When Sc2FeC2 (C2/m) is calculated with DFT-r2SCAN, the Fe-site bond length averaged over the 3 nearest neighbours is 1.882 Å.